DFT results

crystal; space group; case; method; result
MgNiSc; P4/mmm; neutral Sc vacancy, 24-atom simulation cell; DFT (LDA); electronic density of states near the Fermi level (within about 0.4 eV) 0.644 states/eV per atom
Al₄AsP₂Sb(11-20) surface; P3m1; 10.0 Å thick film; r2SCAN+rVV10; E_vac − E_CBM 3.84 eV
AgCa₂GaN; P2₁/m; -; DFT-HSE06; theoretical energy band gap 0.00 eV
Fe₄GaZn(110) surface; C2/m; 7.0 Å thick film; DFT-r2SCAN; "average nearest-neighbor distance 2.479 angstrom; separation of the film's two opposite outermost atomic planes 5.713 angstrom; minimum interatomic distance 2.453 angstrom"
C₇GeSi₇Sn; Cm; neutral Si vacancy (site 4 of 7), 48-atom simulation cell; DFT-HSE06; electronic density of states near the Fermi level (within about 0.4 eV) 0.083 states/eV per atom
CGaTa₃; Cmcm; Mo substituting for Ta (15-fold site), substituted fraction x = 1/18; DFT-PBEsol; energy of substitution 0.64 eV
Sc₄Zr₅; I4/mmm; -; r2SCAN+D3(BJ)-ATM; atomic volume 23.5 A^3/atom
Cu₂Si; P-62m; -; PET-MAD-S 1.6 (machine-learned potential); softest optical mode frequency at q = 0 (negative if unstable) 88.76 1/cm
Ga₅N₃P₂; R3m; neutral Ga vacancy (site 2 of 5), 30-atom supercell, referenced to the pure elements; DFT-PBEsol; energy of formation 4.70 eV
Fe5Co3B8; Cm; -; DFT-PBEsol; formation enthalpy -0.45 eV per atom
TiMo3; P21/m; (010) surface, 6.6 Å film; vdW-DF2; workfunction 4.83 eV
ordered PtS₁.₆Se₀.₄; P-3m1; Br substituting for Se, substituted fraction x = 1/6; HSE06+D3(BJ); "theoretical largest gap near EF 0.879 eV; theoretical ε(lowest unoccupied) − ε(highest occupied) 0.000 eV"